Calculated properties

Calculations on a vertical heterojunction of single-layer MoSe2 over single-layer WSe2 in parallel AbA BcB stacking (sites lettered from the bottom, anions in capitals, strained to a common lattice, in an applied vertical field D/ε0, positive upward, atoms held fixed, steps are vacuum above minus below, without the applied field's own drop) with rev-vdW-DF2 (remark: not checked against measurements) yield a ΔV at D/ε_0 = -2 V/nm of -2366.0 mV, a ΔV at D/ε_0 = -1 V/nm of -1229.9 mV, a ΔV at D/ε_0 = -0.4 V/nm of -548.3 mV, a ΔV at D/ε_0 = 0 V/nm of -94.3 mV, a ΔV at D/ε_0 = 0.4 V/nm of 359.9 mV and a ΔV at D/ε_0 = 1 V/nm of 1041.0 mV.